## InAlS2 [P-1]
DFT-PBEsol results
elastic Debye temperature: 205.9 K

## Na2TcI6 [R-3]
rVV10 results
formation energy: -0.88 eV per atom